Relaxed structures from a DFT study of these cases:
- a Si dangling bond (backed by three N) with added O near the interface of Si3N4 on the polar faces of GaN
- a Si dangling bond (backed by three N) near the interface of Si3N4 on the polar faces of GaN

They can include metastable forms and reference structures, such as a clean host or a free molecule. Learned potentials proposed many of the starting structures, and made any amorphous part.

A periodic cell (Ga75H20N146OSi50, net moment 1 μB), relaxed in HSE06:
292
Lattice="11.4786 0 0 -0.4415 11.4701 0 -0.2932 -0.2245 23.9293" pbc="T T T"
H 7.241 10.293 0.02
N 10.159 1.231 0.446
N 0.021 6.629 0.54
N 9.183 4.404 0.689
N 6.127 4.998 0.735
N 6.992 1.965 0.814
N 3.833 2.704 0.845
N 0.759 3.563 0.838
N 2.16 8.853 0.837
N 10.534 9.635 0.79
N 4.302 11.08 0.776
N 1.683 0.43 0.862
N 3.041 5.768 0.897
N 8.302 7.359 0.926
N 5.26 8.074 0.891
N 7.413 10.401 1.008
Ga 8.737 2.499 1.255
Ga 9.226 10.97 1.319
Ga 6.526 0.269 1.448
Ga 0.401 1.678 1.364
Ga 5.688 3.18 1.395
Ga 10.95 4.874 1.419
Ga 7.838 5.565 1.449
Ga 4.744 6.264 1.399
Ga 1.772 7.027 1.37
Ga 10.127 7.841 1.351
Ga 0.836 10.179 1.394
Ga 3.374 0.891 1.46
Ga 2.577 4.075 1.473
Ga 3.916 9.327 1.487
Ga 6.989 8.611 1.555
N 0.351 1.74 3.341
N 8.795 2.504 3.272
N 10.964 4.831 3.34
N 10.101 7.845 3.314
N 9.215 10.937 3.299
N 6.529 0.194 3.401
N 3.473 0.943 3.409
N 5.651 3.263 3.36
N 2.565 3.995 3.414
N 7.87 5.548 3.372
N 4.811 6.313 3.38
N 1.685 7.089 3.356
N 3.906 9.36 3.409
N 0.81 10.121 3.368
N 6.998 8.611 3.462
Ga 1.679 0.449 3.987
Ga 10.087 1.235 3.993
Ga 7.008 1.996 3.952
Ga 3.901 2.731 4.027
Ga 0.798 3.507 4.002
Ga 9.206 4.268 3.979
Ga 6.097 5.03 4.016
Ga 3.021 5.804 3.975
Ga -0.057 6.6 4.019
Ga 8.345 7.333 4.014
Ga 2.119 8.859 4.022
Ga 10.526 9.645 3.978
Ga 7.451 10.425 4.006
Ga 5.225 8.078 4.054
Ga 4.342 11.151 4.056
N 7.004 1.986 5.927
N 9.211 4.274 5.933
N 3.019 5.803 5.945
N 10.525 9.645 5.938
N 1.685 0.455 5.962
N 10.089 1.221 5.958
N 3.901 2.74 5.978
N 0.805 3.509 5.957
N 6.112 5.031 5.96
N -0.07 6.581 5.965
N 8.339 7.342 5.957
N 5.224 8.093 5.991
N 2.127 8.873 5.972
N 7.451 10.412 5.959
N 4.341 11.156 6
Ga 6.557 0.207 6.597
Ga 3.444 0.963 6.62
Ga 0.377 1.73 6.623
Ga 8.759 2.491 6.583
Ga 5.671 3.242 6.59
Ga 2.575 4.022 6.597
Ga 10.976 4.787 6.592
Ga 7.88 5.551 6.563
Ga 4.78 6.297 6.598
Ga 1.71 7.082 6.593
Ga 10.099 7.875 6.601
Ga 7 8.622 6.576
Ga 3.892 9.368 6.612
Ga 0.806 10.149 6.619
Ga 9.212 10.909 6.61
N 8.756 2.496 8.537
N 5.665 3.236 8.543
N 10.99 4.789 8.545
N 7.878 5.564 8.502
N 4.786 6.287 8.547
N 1.715 7.086 8.537
N 6.994 8.625 8.521
N 6.546 0.193 8.561
N 3.445 0.965 8.578
N 0.387 1.727 8.597
N 2.576 4.018 8.558
N 10.106 7.902 8.552
N 3.891 9.354 8.553
N 0.814 10.146 8.592
N 9.212 10.907 8.572
Ga 9.203 4.299 9.128
Ga -0.056 6.599 9.139
Ga 8.332 7.353 9.122
Ga 5.232 8.08 9.141
Ga 10.084 1.227 9.192
Ga 6.991 1.978 9.186
Ga 3.895 2.75 9.216
Ga 0.833 3.514 9.239
Ga 6.126 5.016 9.157
Ga 3.012 5.798 9.2
Ga 2.132 8.857 9.221
Ga 7.441 10.396 9.188
Ga 4.318 11.139 9.176
Ga 1.705 0.44 9.28
Ga 10.544 9.677 9.283
N 8.343 7.375 11.038
N 10.063 1.242 11.134
N 9.198 4.338 11.053
N 6.141 4.982 11.11
N 3.005 5.801 11.149
N -0.06 6.633 11.06
N 5.245 8.043 11.08
N 4.279 11.089 11.114
N 6.992 1.961 11.156
N 3.895 2.757 11.173
N 0.83 3.529 11.237
N 2.144 8.83 11.18
N 7.428 10.392 11.16
N 1.716 0.425 11.262
N 10.553 9.739 11.318
Ga 6.476 0.157 11.714
Ga 8.773 2.563 11.697
Ga 10.96 4.865 11.651
Ga 7.872 5.62 11.715
Ga 4.798 6.248 11.709
Ga 10.09 7.894 11.733
Ga 6.997 8.583 11.706
Ga 3.93 9.277 11.749
Ga 0.353 1.712 11.845
Ga 5.665 3.216 11.774
Ga 1.673 7.05 11.819
Ga 3.489 0.96 11.86
Ga 2.605 4.053 11.928
Ga 9.128 10.999 11.86
Ga 0.928 10.102 12.006
H 3.746 1.114 13.444
H 0.213 1.526 13.39
N 6.11 0.014 13.549
N 8.948 2.947 13.549
N 10.798 5.193 13.586
N 8.086 5.767 13.631
N 5.018 6.091 13.606
N 9.993 7.808 13.631
N 6.981 8.269 13.597
N 1.397 7.125 13.744
N 4.056 8.669 13.746
N 2.95 4.278 13.811
N 9.028 -0.002 13.938
N 5.576 3.128 13.877
H -0.013 4.532 14.007
N 1.568 9.808 13.961
H 6.546 3.381 14.093
Si 9.157 4.567 14.078
Si 8.399 7.407 14.15
H 4.262 9.603 14.129
Si 5.493 7.6 14.198
Si -0.222 6.829 14.265
Si 4.553 4.644 14.366
H 0.466 2.664 14.467
Si 2.382 8.331 14.487
H 9.325 10.973 14.486
Si 5.611 1.336 14.583
Si 6.963 11.181 14.618
Si 8.845 1.714 14.713
N 0.563 3.403 15.166
N 7.265 1.373 15.287
Si 2.183 3.916 15.286
Si 0.902 10.596 15.254
N 1.531 0.803 15.51
N 9.21 4.321 15.744
N 10.679 10.649 15.674
N 4.661 0.469 15.901
N 10.11 1.837 15.908
N 3.371 2.749 15.863
N 5.692 7.643 15.91
N 8.467 7.849 15.856
N 6.587 10.17 15.917
N -0.39 6.776 16.015
N 4.707 4.835 16.099
Si 10.62 3.46 16.172
N 2.805 8.027 16.179
Si -0.09 0.804 16.281
Si 3.027 1.182 16.282
H 9.048 5.107 16.357
N 1.961 5.242 16.439
Si 7.038 8.586 16.432
Si 9.803 7.574 16.898
Si 4.38 7.925 16.912
N 1.288 10.022 16.891
Si 5.272 10.861 16.908
Si 4.548 3.341 16.984
H 6.42 2.034 17.051
Si 3.461 5.395 17.232
Si 0.494 5.749 17.162
Si -0.364 10.193 17.294
N 4.241 9.58 17.513
N 11.07 4.211 17.615
Si 2.509 9.16 17.595
N 5.7 2.348 17.706
N 2.592 1.365 17.927
H 6.8 6.015 17.852
N 10.3 8.909 17.933
N -0.138 0.311 18
N 9.393 6.421 18.088
N 4.076 6.701 18.128
N 7.089 8.775 18.143
N 6.845 0.116 18.162
N 3.551 4.005 18.238
H 2.042 0.628 18.341
H 8.784 2.135 18.602
N 0.59 6.749 18.589
Si 7.924 5.987 18.805
Si 2.694 2.73 18.949
Si 7.374 10.365 18.869
Si 5.893 1.264 19.132
N 9.656 2.205 19.117
Si 10.077 3.886 19.052
N 2.098 8.847 19.326
Si 10.373 0.682 19.418
N 8.37 4.425 19.352
Si 10.557 6.508 19.377
N 8.983 10.675 19.489
Si 10.103 9.293 19.634
Si 6.503 8.141 19.706
N 4.981 -0.072 19.943
Si 4.249 6.346 19.884
Si 1.579 7.276 19.938
N 1.323 3.041 19.974
N 3.834 2.268 20.12
N 10.937 4.975 20.079
N 7.489 6.869 20.235
N 4.884 7.987 20.224
N 6.396 2.484 20.333
N 5.414 4.929 20.257
N 2.55 5.882 20.275
N 9.886 7.769 20.314
N 6.653 9.765 20.31
N 2.133 0.318 20.494
Si 7.176 3.995 20.473
Si 1.131 4.665 20.622
N -0.031 9.887 20.584
Si 1.713 10.061 20.569
Si 3.77 0.704 20.804
Si 4.902 3.323 20.79
Si 4.791 9.746 20.791
N 10.993 0.94 21.132
Si 1.134 1.603 21.051
H -0.389 10.697 21.102
Si 8.677 7.373 21.468
H 0.129 8.223 21.505
N 0.679 7.366 21.552
N 3.142 9.892 21.652
Si 7.267 10.095 21.91
N 8.373 0.284 22.154
N 7.375 4.25 22.187
N 0.771 4.83 22.327
O 5.354 6.149 22.33
N 8.211 8.753 22.316
N 4.539 3.559 22.434
N 9.534 6.02 22.359
N 5.535 10.155 22.39
H 7.58 0.811 22.533
N 4.056 0.91 22.478
Si 9.811 1.256 22.508
N 1.673 2.295 22.54
N 10.129 3.029 22.528
Si -0.178 6.232 22.646
Si 8.974 4.387 22.848
Si 5.764 4.712 22.917
Si 0.381 3.35 23.046
Si 4.053 10.81 22.956
Si 3.42 2.374 23.057
H 1.92 8.625 23.746
H 10.167 9.394 23.701
H 7.949 7.285 23.846
H 5.013 7.844 23.798

A periodic cell (Ga75H20N146OSi50, net moment 1 μB), relaxed in HSE06:
292
Lattice="11.4786 0 0 -0.4415 11.4701 0 -0.2932 -0.2245 23.9293" pbc="T T T"
H 7.268 10.279 0.028
N 10.167 1.236 0.442
N 0.031 6.631 0.537
N 9.197 4.4 0.681
N 7.001 1.935 0.815
N 3.836 2.707 0.83
N 0.771 3.572 0.83
N 6.19 4.874 0.781
N 2.166 8.871 0.834
N 10.534 9.633 0.787
N 4.298 11.102 0.776
N 1.682 0.436 0.86
Ga 4.889 6.343 0.916
N 8.29 7.343 0.93
N 5.283 8.217 0.89
N 3.055 5.793 0.994
N 7.437 10.402 1.014
Ga 8.736 2.494 1.249
Ga 10.11 7.84 1.345
Ga 9.236 10.979 1.321
Ga 0.395 1.679 1.36
Ga 5.702 3.139 1.423
Ga 10.946 4.87 1.414
Ga 1.711 7.099 1.405
Ga 0.826 10.191 1.393
Ga 6.535 0.251 1.45
Ga 3.375 0.894 1.454
Ga 2.571 4 1.491
Ga 7.849 5.538 1.465
Ga 3.908 9.373 1.52
Ga 7.017 8.626 1.586
N 0.352 1.746 3.337
N 8.794 2.503 3.27
N 10.962 4.831 3.334
N 4.785 6.322 3.27
N 1.684 7.087 3.348
N 10.1 7.843 3.309
N 9.217 10.939 3.302
N 6.529 0.188 3.406
N 3.468 0.948 3.405
N 5.646 3.244 3.377
N 2.566 4.009 3.402
N 7.872 5.546 3.383
N 3.893 9.374 3.428
N 0.805 10.121 3.364
N 7.003 8.61 3.481
Ga 1.676 0.451 3.987
Ga 10.087 1.238 3.995
Ga 7.01 1.991 3.96
Ga 3.902 2.728 4.034
Ga 0.792 3.513 4.003
Ga 9.199 4.264 3.984
Ga 6.063 5.049 3.959
Ga 3.055 5.819 3.966
Ga -0.067 6.596 4.019
Ga 8.344 7.327 4.021
Ga 5.211 8.054 4.017
Ga 2.115 8.87 4.032
Ga 10.521 9.644 3.979
Ga 7.451 10.425 4.017
Ga 4.342 11.161 4.066
N 7.004 1.985 5.932
N 9.21 4.272 5.934
N 6.102 5.036 5.927
N 3.017 5.805 5.933
N 10.523 9.644 5.937
N 1.682 0.455 5.959
N 10.089 1.221 5.957
N 3.893 2.741 5.978
N 0.805 3.511 5.952
N -0.07 6.581 5.96
N 8.34 7.34 5.96
N 5.219 8.089 5.968
N 2.122 8.871 5.972
N 7.45 10.413 5.965
N 4.338 11.16 6.005
Ga 6.556 0.208 6.603
Ga 3.44 0.963 6.625
Ga 0.376 1.73 6.623
Ga 8.758 2.49 6.586
Ga 5.67 3.251 6.577
Ga 2.573 4.026 6.597
Ga 10.972 4.787 6.592
Ga 7.869 5.548 6.551
Ga 4.781 6.298 6.588
Ga 1.709 7.08 6.592
Ga 10.096 7.875 6.604
Ga 6.993 8.619 6.567
Ga 3.894 9.364 6.604
Ga 0.802 10.149 6.622
Ga 9.211 10.909 6.613
N 8.755 2.495 8.538
N 5.663 3.237 8.533
N 10.988 4.789 8.541
N 7.873 5.561 8.492
N 4.784 6.286 8.538
N 1.714 7.084 8.533
N 6.991 8.624 8.514
N 3.889 9.352 8.545
N 6.544 0.193 8.563
N 3.442 0.964 8.577
N 0.385 1.727 8.594
N 2.574 4.019 8.553
N 10.105 7.901 8.551
N 0.812 10.145 8.59
N 9.211 10.906 8.573
Ga 9.199 4.299 9.125
Ga -0.057 6.598 9.14
Ga 8.327 7.35 9.116
Ga 5.23 8.078 9.138
Ga 10.082 1.226 9.194
Ga 6.987 1.979 9.185
Ga 3.895 2.75 9.212
Ga 0.831 3.513 9.239
Ga 6.123 5.015 9.154
Ga 3.012 5.798 9.198
Ga 2.131 8.856 9.219
Ga 7.439 10.393 9.188
Ga 4.316 11.136 9.175
Ga 1.702 0.439 9.281
Ga 10.542 9.675 9.286
N 9.197 4.337 11.049
N 8.341 7.372 11.032
N 10.061 1.24 11.133
N 6.14 4.98 11.105
N 3.005 5.8 11.144
N -0.061 6.631 11.058
N 5.244 8.041 11.075
N 4.278 11.086 11.111
N 6.99 1.96 11.152
N 3.894 2.754 11.167
N 0.828 3.527 11.234
N 2.144 8.828 11.176
N 7.427 10.39 11.158
N 1.713 0.422 11.258
N 10.551 9.737 11.317
Ga 6.474 0.155 11.715
Ga 8.771 2.562 11.696
Ga 10.959 4.863 11.652
Ga 7.87 5.618 11.715
Ga 4.797 6.246 11.708
Ga 10.088 7.891 11.732
Ga 6.996 8.58 11.705
Ga 3.93 9.275 11.749
Ga 0.351 1.71 11.844
Ga 5.663 3.213 11.774
Ga 1.673 7.048 11.817
Ga 3.487 0.958 11.858
Ga 2.605 4.05 11.923
Ga 9.125 10.998 11.863
Ga 0.928 10.1 12.007
H 3.731 1.106 13.439
H 0.212 1.522 13.388
N 6.11 0.013 13.55
N 8.948 2.946 13.548
N 10.799 5.191 13.586
N 8.087 5.765 13.63
N 5.018 6.088 13.603
N 9.994 7.806 13.628
N 6.982 8.266 13.594
N 1.398 7.124 13.739
N 4.058 8.667 13.742
N 2.949 4.274 13.801
N 9.029 -0.005 13.936
N 5.577 3.124 13.871
H -0.013 4.529 14.009
N 1.567 9.805 13.959
H 6.546 3.379 14.087
Si 9.158 4.566 14.079
H 4.264 9.6 14.128
Si 8.4 7.405 14.151
Si 5.495 7.596 14.197
Si -0.22 6.828 14.264
Si 4.552 4.638 14.362
H 0.459 2.655 14.469
Si 2.383 8.328 14.484
H 9.325 10.97 14.485
Si 5.615 1.335 14.588
Si 6.963 11.178 14.621
Si 8.846 1.713 14.712
N 0.56 3.397 15.163
N 7.268 1.371 15.287
Si 2.182 3.909 15.276
Si 0.901 10.591 15.253
N 1.529 0.798 15.504
N 9.212 4.319 15.744
N 10.679 10.643 15.676
N 3.373 2.738 15.844
N 4.665 0.464 15.901
N 10.111 1.833 15.904
N 5.695 7.641 15.907
N 8.47 7.848 15.857
N 6.591 10.17 15.922
N -0.389 6.779 16.013
N 4.703 4.828 16.092
Si 10.62 3.456 16.177
N 2.808 8.031 16.173
Si -0.09 0.8 16.278
Si 3.028 1.175 16.274
H 9.046 5.104 16.358
N 1.954 5.25 16.41
Si 7.039 8.584 16.436
Si 9.809 7.576 16.898
Si 4.381 7.917 16.909
N 1.292 10.021 16.891
Si 5.276 10.862 16.917
Si 4.537 3.335 16.983
H 6.42 2.047 17.069
Si 3.449 5.389 17.216
Si 0.496 5.746 17.155
Si -0.36 10.194 17.296
N 4.247 9.573 17.515
N 11.072 4.21 17.618
Si 2.516 9.158 17.593
N 5.689 2.349 17.716
H 6.821 6.046 17.844
N 2.589 1.349 17.918
N 10.306 8.909 17.935
N -0.137 0.311 17.999
N 9.41 6.426 18.092
N 4.069 6.691 18.116
N 7.091 8.771 18.148
N 6.844 0.117 18.172
N 3.504 3.993 18.204
H 2.042 0.609 18.327
N 0.608 6.744 18.586
H 8.726 2.151 18.73
Si 7.939 5.993 18.801
Si 2.69 2.715 18.937
Si 7.371 10.362 18.875
N 9.66 2.209 19.121
Si 10.07 3.89 19.057
Si 5.896 1.275 19.154
N 2.113 8.842 19.327
Si 10.371 0.682 19.414
N 8.368 4.431 19.35
Si 10.576 6.508 19.378
N 8.984 10.672 19.492
Si 10.111 9.293 19.635
Si 6.508 8.128 19.711
Si 4.293 6.279 19.857
Si 1.612 7.261 19.929
N 4.986 -0.09 19.952
N 1.331 3.027 19.978
N 3.854 2.26 20.091
N 10.951 4.973 20.086
N 5.431 4.889 20.183
N 7.503 6.865 20.244
N 4.9 7.94 20.245
N 2.568 5.857 20.271
N 9.902 7.769 20.318
N 6.653 9.753 20.315
N 6.421 2.473 20.36
Si 7.109 4.054 20.438
N 2.143 0.31 20.496
Si 1.153 4.659 20.613
N -0.022 9.883 20.585
Si 1.723 10.053 20.571
Si 3.779 0.707 20.791
Si 4.912 3.34 20.758
Si 4.79 9.722 20.799
Si 1.138 1.592 21.049
N 10.997 0.932 21.134
H -0.379 10.696 21.101
N 0.702 7.36 21.548
Si 8.691 7.377 21.468
H 0.156 8.219 21.496
N 3.142 9.87 21.666
Si 7.269 10.091 21.913
N 8.376 0.28 22.152
N 7.349 4.339 22.169
N 0.803 4.833 22.338
N 8.221 8.753 22.322
N 4.531 3.567 22.41
N 9.55 6.026 22.362
N 5.537 10.141 22.4
H 7.574 0.821 22.492
N 4.058 0.907 22.469
Si 9.813 1.256 22.496
N 1.672 2.288 22.54
N 10.125 3.035 22.52
Si -0.168 6.232 22.629
Si 8.958 4.402 22.835
Si 5.757 4.722 22.943
O 5.134 6.187 22.888
Si 3.432 2.376 23.034
Si 0.378 3.345 23.032
Si 4.054 10.809 22.951
H 1.934 8.649 23.744
H 10.16 9.394 23.698
H 5.086 8.123 23.809
H 7.92 7.268 23.851

A periodic cell (Ga75H20N146OSi50, charge -1), relaxed in HSE06:
292
Lattice="11.4786 0 0 -0.4415 11.4701 0 -0.2932 -0.2245 23.9293" pbc="T T T"
H 7.197 10.332 0.024
N 10.139 1.223 0.449
N 0 6.625 0.546
N 9.158 4.407 0.696
N 6.079 5.023 0.698
N 6.968 1.977 0.824
N 3.809 2.7 0.844
N 2.141 8.852 0.841
N 10.514 9.632 0.791
N 4.285 11.083 0.789
N 1.663 0.424 0.88
N 0.725 3.548 0.851
N 3.012 5.767 0.91
N 8.276 7.365 0.917
N 5.235 8.082 0.903
N 7.39 10.41 1.011
Ga 8.719 2.499 1.246
Ga 10.106 7.835 1.344
Ga 9.205 10.968 1.314
Ga 0.376 1.669 1.371
Ga 5.662 3.195 1.378
Ga 10.926 4.876 1.418
Ga 7.802 5.569 1.424
Ga 4.712 6.272 1.4
Ga 1.744 7.027 1.372
Ga 0.815 10.173 1.397
Ga 6.504 0.279 1.451
Ga 3.356 0.889 1.465
Ga 2.547 4.069 1.467
Ga 3.892 9.334 1.496
Ga 6.968 8.62 1.55
N 0.332 1.738 3.347
N 8.778 2.504 3.268
N 5.631 3.271 3.349
N 10.945 4.832 3.34
N 10.082 7.844 3.31
N 9.198 10.937 3.298
N 6.512 0.199 3.405
N 3.456 0.945 3.413
N 2.545 3.994 3.412
N 7.846 5.55 3.355
N 4.791 6.318 3.381
N 1.666 7.091 3.36
N 3.887 9.364 3.417
N 0.792 10.119 3.371
N 6.98 8.615 3.458
Ga 6.989 2.004 3.943
Ga 1.661 0.449 3.987
Ga 10.067 1.235 3.993
Ga 3.884 2.735 4.022
Ga 0.778 3.507 3.999
Ga 9.185 4.271 3.969
Ga 6.079 5.034 4.011
Ga 3.001 5.803 3.97
Ga -0.077 6.601 4.017
Ga 8.326 7.333 4.004
Ga 2.101 8.86 4.026
Ga 10.506 9.644 3.975
Ga 7.434 10.428 4.004
Ga 5.208 8.081 4.053
Ga 4.326 11.155 4.058
N 6.99 1.99 5.921
N 9.197 4.277 5.924
N 3.006 5.803 5.94
N 8.326 7.342 5.948
N 10.51 9.647 5.934
N 1.672 0.457 5.96
N 10.075 1.223 5.956
N 3.889 2.743 5.973
N 0.792 3.51 5.954
N 6.1 5.032 5.954
N -0.084 6.582 5.962
N 5.212 8.095 5.988
N 2.115 8.874 5.972
N 7.438 10.414 5.956
N 4.329 11.159 6
Ga 6.546 0.212 6.594
Ga 3.432 0.966 6.619
Ga 0.363 1.732 6.621
Ga 8.745 2.495 6.58
Ga 5.659 3.244 6.589
Ga 2.562 4.023 6.595
Ga 10.962 4.787 6.588
Ga 7.868 5.553 6.56
Ga 4.768 6.297 6.593
Ga 1.697 7.082 6.59
Ga 10.085 7.877 6.597
Ga 6.99 8.624 6.572
Ga 3.881 9.37 6.61
Ga 0.791 10.15 6.617
Ga 9.2 10.911 6.61
N 8.749 2.499 8.533
N 5.658 3.237 8.538
N 10.982 4.789 8.538
N 7.871 5.564 8.496
N 4.78 6.285 8.538
N 1.708 7.086 8.53
N 10.099 7.904 8.543
N 6.991 8.628 8.515
N 3.885 9.357 8.546
N 6.541 0.198 8.554
N 3.438 0.968 8.571
N 0.378 1.731 8.59
N 2.569 4.018 8.552
N 0.803 10.148 8.583
N 9.205 10.91 8.568
Ga 9.197 4.301 9.13
Ga -0.066 6.6 9.133
Ga 8.328 7.352 9.12
Ga 5.229 8.079 9.133
Ga 10.077 1.229 9.193
Ga 6.984 1.982 9.189
Ga 3.889 2.752 9.219
Ga 0.828 3.516 9.242
Ga 6.12 5.016 9.158
Ga 3.006 5.798 9.197
Ga 2.123 8.86 9.213
Ga 7.434 10.4 9.188
Ga 4.313 11.144 9.174
Ga 1.696 0.443 9.273
Ga 10.535 9.678 9.285
N -0.068 6.632 11.047
N 8.347 7.37 11.031
N 10.06 1.244 11.131
N 9.199 4.339 11.052
N 6.142 4.98 11.106
N 3.003 5.803 11.139
N 5.251 8.04 11.062
N 4.281 11.095 11.105
N 1.708 0.428 11.238
N 6.992 1.966 11.153
N 3.894 2.758 11.171
N 0.833 3.532 11.236
N 2.14 8.838 11.161
N 7.426 10.398 11.155
N 10.545 9.739 11.312
Ga 6.473 0.162 11.723
Ga 8.773 2.565 11.702
Ga 10.963 4.867 11.657
Ga 7.872 5.619 11.723
Ga 4.796 6.247 11.705
Ga 10.09 7.892 11.741
Ga 7.004 8.583 11.694
Ga 3.932 9.28 11.726
Ga 0.354 1.714 11.842
Ga 5.663 3.215 11.787
Ga 1.667 7.055 11.797
Ga 3.478 0.959 11.859
Ga 2.612 4.057 11.944
Ga 9.125 11.003 11.869
Ga 0.922 10.112 12.003
H 3.679 1.09 13.431
H 0.224 1.519 13.384
N 8.968 2.947 13.55
N 6.13 0.041 13.559
N 10.814 5.192 13.589
N 8.098 5.759 13.635
N 5.03 6.097 13.592
N 10 7.802 13.637
N 7.004 8.27 13.575
N 1.392 7.147 13.704
N 4.067 8.694 13.681
N 2.973 4.289 13.814
N 9.048 -0.004 13.935
N 5.596 3.132 13.877
N 1.544 9.839 13.921
H 0.002 4.528 14.014
H 6.567 3.39 14.084
Si 9.177 4.565 14.086
H 4.271 9.617 14.088
Si 8.406 7.402 14.16
Si 5.503 7.615 14.164
Si -0.205 6.83 14.272
Si 4.574 4.658 14.389
Si 2.377 8.37 14.421
H 0.5 2.655 14.483
H 9.343 10.969 14.486
Si 5.651 1.358 14.616
Si 6.983 11.186 14.629
Si 8.874 1.716 14.72
N 0.589 3.409 15.164
N 7.301 1.379 15.302
Si 2.211 3.93 15.3
Si 0.916 10.585 15.266
N 1.542 0.794 15.516
N 10.69 10.634 15.688
N 9.241 4.313 15.75
N 4.685 0.485 15.897
N 10.142 1.832 15.905
N 3.393 2.75 15.856
N 5.699 7.665 15.855
N 8.474 7.825 15.872
N 6.618 10.175 15.926
N -0.367 6.765 16.025
N 4.743 4.834 16.115
N 2.794 8.135 16.057
Si 10.654 3.454 16.183
Si -0.074 0.787 16.295
Si 3.042 1.189 16.281
H 9.066 5.091 16.371
N 1.999 5.253 16.424
Si 7.034 8.574 16.434
Si 4.345 7.922 16.818
Si 9.82 7.546 16.913
N 1.3 10.014 16.912
Si 5.275 10.855 16.909
Si 4.549 3.358 17.006
H 6.436 2.059 17.108
Si 0.547 5.732 17.165
Si 3.497 5.458 17.283
Si -0.347 10.173 17.306
N 4.253 9.583 17.48
N -0.375 4.193 17.631
Si 2.539 9.124 17.59
N 5.692 2.348 17.744
H 6.869 5.993 17.835
N 2.581 1.366 17.918
N 10.325 8.881 17.946
N -0.139 0.29 18.012
N 3.954 6.85 18.027
N 9.454 6.397 18.122
N 7.067 8.742 18.148
N 6.826 0.096 18.182
N 3.524 4.012 18.229
H 2.05 0.617 18.333
N 0.69 6.688 18.624
H 8.724 2.152 18.777
Si 7.968 5.959 18.816
Si 2.73 2.724 18.945
Si 7.349 10.334 18.881
N 9.677 2.194 19.122
Si 10.101 3.875 19.072
Si 5.866 1.241 19.168
N 2.131 8.841 19.345
Si 10.362 0.656 19.416
N 8.398 4.406 19.395
Si 10.639 6.49 19.412
N 8.972 10.645 19.489
Si 10.107 9.269 19.64
Si 6.465 8.085 19.696
Si 1.748 7.219 19.924
N 4.977 -0.16 19.977
N 3.938 2.174 20.032
N 1.403 3.02 20.032
N 10.992 4.944 20.105
N 5.495 4.774 20.234
N 7.491 6.842 20.239
N 9.906 7.745 20.327
N 6.639 9.712 20.32
N 6.483 2.385 20.402
N 4.906 7.899 20.369
N 2.131 0.289 20.506
Si 7.134 3.996 20.47
N 2.668 5.841 20.454
N -0.036 9.867 20.596
Si 1.709 10.025 20.582
Si 1.192 4.647 20.682
Si 4.459 6.186 20.736
Si 3.772 0.653 20.796
Si 4.969 3.228 20.775
Si 4.783 9.685 20.837
N 10.987 0.921 21.141
Si 1.134 1.573 21.062
H -0.392 10.679 21.11
N 0.712 7.32 21.542
Si 8.684 7.349 21.46
H 0.158 8.171 21.465
N 3.124 9.844 21.701
Si 7.257 10.053 21.914
N 8.37 0.243 22.145
N 7.319 4.332 22.209
N 8.202 8.712 22.332
H 7.549 0.811 22.374
N 4.498 3.511 22.402
N 0.767 4.798 22.375
N 9.536 6.003 22.361
O 4.977 6.119 22.352
N 5.532 10.129 22.426
N 4.033 0.887 22.477
Si 9.791 1.237 22.498
N 10.081 3.014 22.534
N 1.637 2.253 22.571
Si -0.172 6.217 22.638
Si 8.937 4.394 22.852
Si 5.674 4.716 22.879
Si 4.038 10.79 22.965
Si 3.386 2.344 23.056
Si 0.343 3.319 23.058
H 10.151 9.388 23.701
H 7.94 7.322 23.838
H 4.975 7.858 23.812
H 1.904 8.627 23.75
